First-principles data

Calculations on Ag4 In2 La3 (C2/m) with r2SCAN meta-GGA yield an unscreened Drude plasma energy of 3.28 eV, a minimum Drude plasma frequency over polarization directions of 2.74 eV, an energy of the lowest plasmon mode of 11.04 eV, a −ε1/ε2 at 633 nm of 0.60, a solar absorptance of an opaque sample of 39 % and a visible transmittance T_vis at a film thickness of 10 nm of 36 %.

With r2SCAN meta-GGA, we obtain for Cu5 Mg1 Sc4 (P4/mmm) an average Bader charge of Sc of 1.50 e, an average Bader charge of Mg of 1.53 e and an average Bader charge of Cu of -1.50 e.

With r2SCAN meta-GGA, we obtain for LaPtAuSn2 (P4/nmm) an average Bader volume of La of 23.6 Å³, an average Bader volume of Pt of 26.6 Å³, an average Bader volume of Au of 25.1 Å³ and an average Bader volume of Sn of 20.9 Å³.

With r2SCAN meta-GGA, we obtain for Dy1 Ge1 Rh1 (Pnma) an interband ε2 averaged over 800–2500 nm of 28.